First-principles data

Formula & Symmetry & Functional & Effective mass of electrons [m_0] \\
\hline
SrZnSn2O6 & R3, No. 146 & DFT (PBEsol) & 0.23 \\